Calculated properties

| Crystal | Case | Functional | Remark | Result |
|---|---|---|---|---|
| slab model of the tetragonal ZrO₂ (101) surface (P42/nmc, free-standing, 5 cation layers) | indexed on a 3.6 × 3.6 × 5.2 Å cell, at -3% biaxial strain, bare | one-shot HSE06 on r2SCAN+rVV10 orbitals and geometries | not checked against measurements | γ_surf (mean of both faces, relative to the equally strained crystal) 1.08 J/m^2; total energy minus that of the strain-free bulk P21/c structure 381.8 meV per cation; total energy of the uncleaved crystal at matching strain relative to that of undeformed monoclinic bulk (space group P21/c) 94.1 meV per cation |
| freestanding HfO₂ membrane with (001) faces and 5 cation layers, derived from the monoclinic P21/c polymorph | bare | r2SCAN on r2SCAN+rVV10 geometries | not checked against measurements | γ_surf (mean of both faces) 1.76 J/m^2; ΔE_tot w.r.t. the bulk P21/c phase 579.6 meV per cation; absolute vacuum-level difference between the two surfaces 0.01 eV |
| a free-standing (112) film of 8 cation layers cut from tetragonal (P42/nmc) Hf0.5Zr0.5O2 | indexed on a 3.6 × 3.6 × 5.2 Å cell, Hf and Zr in alternate planes, at +1.5% biaxial strain, bare | HSE06 on r2SCAN+rVV10 geometries | not checked against measurements; it may have no barrier to the lower form; only metastable | γ_surf (mean of both faces, relative to the equally strained crystal) 1.58 J/m^2; total energy minus that of the strain-free bulk P21/c structure 602.6 meV per cation; absolute vacuum-level difference between the two surfaces 0.00 eV |